| compound | space group | system | method | remark | result |
|---|---|---|---|---|---|
| S6Sn2V | R-3, No. 148 | - | PBEsol+DMFT | - | maximum long-time d-shell magnetic moment in the paramagnetic phase 0.571 μ_B; highest instantaneous on-site magnetic moment of the d electrons 1.836 μ_B; quasiparticle mass enhancement 1.452 |
| In2O5Sr2 | P4/mmm, No. 123 | - | MS2 | doubtful: it includes the strain energy of another functional's geometry | formation energy per atom -2.1 eV atom⁻¹ |
| FMnSe | P3m1, No. 156 | - | hybrid DFT (HSE06) | doubtful: it includes the strain energy of another functional's geometry | formation energy per atom -1.5 eV atom⁻¹ |
| ordered Sc0.5Ga0.5N | P2/m, No. 10 | -1.2% biaxial strain parallel to (100) | DFT (r2SCAN) | - | calculated band gap Eg 1.7 eV |
| Pb6CdS7 | I4/mmm | - | LC-ωPBE | - | calculated smallest direct gap 5.622 eV |
| KCP | Cc | - | hybrid DFT (HSE06) | doubtful | hole effective mass mh* harmonically averaged over directions 5.331 m0 |
| Cl2I2MgRb2 | I4/mmm, No. 139 | - | MACE-MPA-0 (machine-learned potential) | doubtful: the cell and its end members may not have kept one structure | ΔH_mix relative to Rb2MgI4 (I4/mmm) and Rb2MgCl4 (I4/mmm) 59.03 meV per atom |
| RhCo2Sn | P4/mmm | - | hybrid DFT (HSE06) | - | cell volume per atom 14 Å3/atom |